DFT results

HISS run on an O vacancy with added 2 H near the interface of amorphous Al2O3 on amorphous InGa3Zn2O8, 0.8 Å into the amorphous InGa3Zn2O8 from interface 2 (remark: one site in one model; the glass itself may hold the carrier; the passivant doesn't stay bonded at the defect; an unsure charge correction; the same calculation in HSE06 missed its lab check) finished: transition level above valence band of amorphous InGa3Zn2O8 (+4/+2) = 3.60 eV